Simulation summary

crystal & space group & case & method & remark & result \\
\hline
N$_5$Zr$_4$ & C2/m, No. 12 & Zn interstitial & r2SCAN meta-GGA & with one Zr atom pushed out of its site & voltage for one added Zn atom -0.61 V; volume that one added Zn atom takes up -0.6 Å³ \\
Ca$_2$In$_8$Pd & P4/mmm, No. 123 & Zn interstitial & r2SCAN meta-GGA & - & voltage for one added Zn atom -0.12 V; volume that one added Zn atom takes up 21.9 Å³; change of the cell's net moment with one Zn atom added 0.00 μB \\
AlFe$_4$Si$_3$ & P4/mmm, No. 123 & Zn interstitial & r2SCAN meta-GGA & with one Fe atom pushed out of its site & voltage for one added Zn atom -3.75 V; volume that one added Zn atom takes up 27.8 Å³ \\
orthorhombic BFe$_3$ & - & Zn interstitial & r2SCAN meta-GGA & with one B atom pushed out of its site & voltage for one added Zn atom -1.59 V; volume that one added Zn atom takes up 16.7 Å³ \\
Fe5AlSi4 & P4/mmm & interstitial Zn & r2SCAN meta-GGA & - & voltage for one added Zn atom -3.46 V; volume that one added Zn atom takes up 25.1 Å³; change of the cell's net moment with one Zn atom added 1.02 μB \\
Cu8Ge3 & C2/m & interstitial Zn & r2SCAN meta-GGA & - & voltage for one added Zn atom -0.13 V; volume that one added Zn atom takes up 37.3 Å³; change of the cell's net moment with one Zn atom added 0.00 μB \\
BeHg$_3$Se$_4$ & I$\bar{4}$2m, No. 121 & Zn interstitial & r2SCAN+rVV10 & with one Hg atom pushed out of its site, may include the filling of a band & voltage for one added Zn atom -0.41 V \\
CdHg$_2$STe$_2$ & Cmc2$_1$, No. 36 & Zn interstitial & r2SCAN+rVV10 & with one Hg atom pushed out of its site & voltage for one added Zn atom -0.19 V; volume that one added Zn atom takes up 7.5 Å³ \\
N$_3$YZr$_2$ & I4/mmm, No. 139 & Zn interstitial & r2SCAN meta-GGA & with one N atom pushed out of its site & voltage for one added Zn atom -3.33 V; volume that one added Zn atom takes up 24.5 Å³ \\
CdHg$_2$Se$_3$ & Cc, No. 9 & Zn interstitial & r2SCAN+rVV10 & with one Hg atom pushed out of its site & voltage for one added Zn atom -0.34 V; volume that one added Zn atom takes up 13.9 Å³ \\
IrO$_4$Ti & Cmmm, No. 65 & Zn interstitial & r2SCAN meta-GGA & - & voltage for one added Zn atom -0.13 V; volume that one added Zn atom takes up 11.9 Å³; change of the cell's net moment with one Zn atom added 1.29 μB \\
PtSi$_{64}$ & R$\bar{3}$m, No. 166 & Zn interstitial & r2SCAN meta-GGA & - & voltage for one added Zn atom -1.05 V; volume that one added Zn atom takes up 10.0 Å³; change of the cell's net moment with one Zn atom added 0.00 μB \\